Task: estimate the r²SCAN+rVV10 result for Mo(C6H6)2 adsorbed on a full inhibitor layer of aniline (bound by aniline + OH* → C6H6N* + H2O; 4.5 per nm²) on a-Al₂O₃ with an OH site density of 7.2 sites/nm² (simulation cell cross-section 1.11 nm²) (remark: not checked against measurements; a structure isn't fully relaxed; one patch of a glass that a learned potential made; the slab has a lower form).
Answer: adsorption energy of the intact molecule, negative when bound -0.59 eV

Q: What does rev-vdW-DF2//r²SCAN+rVV10 give for tetrakis(tert-butoxo)hafnium adsorbed on a full inhibitor layer of 3-hexyne (bound by hexyne → C6H9* + ½ H2; 2.7 per nm²) on clean Cu(111) (simulation cell cross-section 1.48 nm²) (remark: not checked against measurements; the inhibitors move aside, over an unknown barrier)?
A: The adsorption energy of the intact molecule, negative when bound is -0.90 eV.

Task: estimate the optB88-vdW//r²SCAN+rVV10 result for H2O adsorbed on a full inhibitor layer of acetylacetone (enol) (bound by Hacac + OH* → C5H7O2* + H2O; 4.1 per nm²) on OH-terminated a-MoO₃ (4.1 OH/nm²) as a model for molybdenum native oxide (simulation cell cross-section 1.46 nm²) (remark: r2SCAN+rVV10 missed its lab check on layers' densities and losses; includes a rearrangement of the surface; one patch of a glass that a learned potential made; the inhibitor has turned some surface atoms into loose molecules, and may etch).
Answer: adsorption energy of the intact molecule, negative when bound -0.92 eV

Task: estimate the RPBE//r²SCAN+rVV10 result for N,N-dimethylaniline adsorbed on bare Mo(110) (1.12 nm² cell) (remark: not checked against measurements).
Answer: adsorption energy of the intact molecule, negative when bound -0.96 eV

Q: What does optB88-vdW//r²SCAN+rVV10 give for (ethylcyclopentadienyl)(pyrrolyl)ruthenium adsorbed on clean Co(0001) (simulation cell cross-section 0.84 nm²) (remark: not checked against measurements; crowded by its periodic images; the adsorbed molecule has a nearly broken bond)?
A: The adsorption energy of the intact molecule, negative when bound is -2.78 eV.

Task: estimate the r²SCAN+rVV10 result for bis(ethylbenzene)molybdenum adsorbed on a full inhibitor layer of 3-hexyne (bound by hexyne → C6H9* + ½ H2; 2.8 per nm²) on clean TiN(100) (simulation cell cross-section 1.78 nm²) (remark: not checked against measurements; a structure isn't fully relaxed; its electronic state is in doubt).
Answer: adsorption energy of the intact molecule, negative when bound -0.79 eV

Q: What does rev-vdW-DF2//r²SCAN+rVV10 give for MoO2Cl2 adsorbed on a full inhibitor layer of acetic acid (bound by AcOH → C2H3O2* + ½ H2; 7.6 per nm²) on clean Ru(0001) (simulation cell cross-section 1.57 nm²) (remark: not checked against measurements; the adsorbed precursor is ionized, so this holds only at about one per cell)?
A: The adsorption energy of the intact molecule, negative when bound is -0.64 eV.

Task: estimate the r²SCAN+rVV10 result for bis(tert-butylimido)bis(dimethylamido)molybdenum adsorbed on a full inhibitor layer of butanal (bound by butanal → C4H7O* + ½ H2; 4.0 per nm²), less one molecule per cell, on clean W(110) (simulation cell cross-section 1.48 nm²) (remark: not checked against measurements).
Answer: adsorption energy of the intact molecule, negative when bound -1.10 eV